DFT results

When Al3O4F [Cc] is calculated with DFT (r2SCAN), the first-order pressure coefficient of the electronic gap is 51.6 meV/GPa, the calculated dE_g/d ln V is -10.5 eV, the calculated aV (lowest direct gap) is -10.5 eV and the B is 203 GPa.

When URh2Ge2 [I4/mmm, tetragonal] is calculated with DFT (r2SCAN), the total DOS at the Fermi energy calculated with SOC is 0.78 per eV per atom.

We ran DFT (r2SCAN) on YbIrSn [P-62m, hexagonal] and found that its density of states at the Fermi level is 0.93 per eV per atom.

When HfTiCSe [P63mc, hexagonal] is calculated with DFT (r2SCAN), the C_abs/V of a small sphere in water (400–700 nm) is 19 μm²/μm³ and the C_abs/V of a small sphere in water (700–1350 nm) is 6.1 μm²/μm³.